Computed values

compound & space group & theory & result \\
\hline
Mg2Se4Si & #121 & r2SCAN+rVV10 & ab-plane effective electron mass 1.2 m₀; electron effective mass along [001] 0.62 m₀ \\
AgCrHfS4 & #74 & r²SCAN & electron effective mass me* along the b direction 0.36 m₀; a-axis electron effective mass 0.62 m₀; electron effective mass along [001] 1.6 m₀ \\
Cl2FrHg & #107 & r2SCAN+rVV10 & ab-plane effective electron mass 0.82 m₀; electron effective mass along [001] 0.11 m₀ \\
Ba2Ca2Sb2Se & #139 & r2SCAN+rVV10 & ab-plane effective electron mass 0.21 m₀; electron effective mass along [001] 1.3 m₀ \\
BiBrCl4 & #15 & r2SCAN+rVV10 & effective electron mass m*e (∥ [101]) 0.61 m₀; effective mass of electrons at an angle of 6° to [10−1] 47 m₀ \\
diboron tetrachloride (B2Cl4) & #61 & r2SCAN+rVV10 & electron effective mass me* along the b direction 0.77 m₀; a-axis electron effective mass 2.5 m₀; electron effective mass along [001] 4.5 m₀ \\
K2S2Se & #36 & r2SCAN+rVV10 & a-axis electron effective mass 0.30 m₀; electron effective mass along [001] 0.58 m₀; electron effective mass me* along the b direction 8.6 m₀ \\
layered lithium niobite & - & r²SCAN & ab-plane effective electron mass 2.1 m₀; electron effective mass along [001] 6.8 m₀ \\
SrCa2As2 & P-3m1 & r2SCAN+rVV10 & ab-plane effective electron mass 0.72 m₀; electron effective mass along [001] 0.94 m₀ \\
C19H15N2P & #2 & r2SCAN+rVV10 & effective mass of electrons at an angle of 4° to [101] 2.5 m₀; electron effective mass at 13° from the normal to the ac plane 5.2 m₀; electron effective mass along a direction 23° from [100] 20 m₀ \\
Cl6CuPbRb & #5 & r2SCAN+rVV10 & conduction-band effective mass at 9° from the normal to the (001) plane 21 m₀; electron effective mass me* along the b direction 44 m₀ \\
F12Fr2Ga3K & #166 & r²SCAN & ab-plane effective electron mass 0.47 m₀; electron effective mass along [001] 0.53 m₀ \\
Mn2O5P & #15 & r2SCAN+U & electron effective mass at 3° from the c axis 2.5 m₀; conduction-band effective mass 3° off the bc-plane normal 18 m₀; electron effective mass me* along the b direction 19 m₀ \\
Cl4HgRbTl & #11 & r2SCAN+rVV10 & electron effective mass at 2° from the c axis 0.76 m₀; electron effective mass me* along the b direction 1.6 m₀; conduction-band effective mass 2° off the bc-plane normal 3.8 m₀ \\
C12H24CuN10O8 & P-1 & r2SCAN+rVV10 & electron effective mass me* along the b direction 14 m₀ \\
AtO6RbSr2 & #148 & r²SCAN & ab-plane effective electron mass 0.86 m₀; electron effective mass along [001] 0.76 m₀ \\
MgN4WZn2 & #121 & r²SCAN & ab-plane effective electron mass 1.1 m₀; electron effective mass along [001] 0.42 m₀ \\
double perovskite lanthanum magnesium titanate & - & r²SCAN & electron effective mass me* along the b direction 2.1 m₀; electron effective mass at 14° from the c axis 3.6 m₀; conduction-band effective mass 14° off the bc-plane normal 4.2 m₀ \\
MgB4 & Pnma & r²SCAN & electron effective mass me* along the b direction 0.26 m₀; electron effective mass along [001] 0.52 m₀; a-axis electron effective mass 2.3 m₀ \\
Bi3O6Sc & #148 & r²SCAN & ab-plane effective electron mass 0.91 m₀; electron effective mass along [001] 2.2 m₀ \\
Br8K3MgRb3 & #166 & r2SCAN+rVV10 & ab-plane effective electron mass 0.43 m₀; electron effective mass along [001] 0.44 m₀ \\
Ti3O5 & Cmc21 & r2SCAN+U & a-axis electron effective mass 1.0 m₀; electron effective mass along [001] 6.4 m₀ \\
Ba3Br2O5W & #63 & r²SCAN & a-axis electron effective mass 1.8 m₀; electron effective mass along [001] 2.3 m₀ \\
Br2Cl6K2Mn3 & #166 & r2SCAN+U+rVV10 & ab-plane effective electron mass 1.8 m₀ \\
LiAgBa2Br6 & P21/c & r2SCAN+rVV10 & electron effective mass me* along the b direction 0.41 m₀; conduction-band effective mass 11° off the bc-plane normal 0.42 m₀; electron effective mass at 11° from the c axis 0.48 m₀ \\
GeLi2PbSe4 & #121 & r²SCAN & ab-plane effective electron mass 0.44 m₀; electron effective mass along [001] 0.39 m₀ \\
Br6Cu5Li & #156 & r2SCAN+rVV10 & ab-plane effective electron mass 0.33 m₀; electron effective mass along [001] 0.34 m₀ \\
CuF6Mo & #139 & r2SCAN+U & ab-plane effective electron mass 2.8 m₀; electron effective mass along [001] 0.80 m₀ \\
BeO6Si2Zn & #72 & r²SCAN & electron effective mass along [001] 0.52 m₀; a-axis electron effective mass 0.53 m₀; electron effective mass me* along the b direction 0.54 m₀ \\
F8Fe2Pb & #121 & r2SCAN+U & ab-plane effective electron mass 43 m₀ \\
O13P4Y2 & #20 & r²SCAN & electron effective mass along [001] 0.55 m₀; a-axis electron effective mass 0.58 m₀; electron effective mass me* along the b direction 0.60 m₀ \\
C3K2N4O5 & #14 & r²SCAN & conduction-band effective mass 20° off the bc-plane normal 2.5 m₀; electron effective mass at 20° from the c axis 18 m₀; electron effective mass me* along the b direction 47 m₀ \\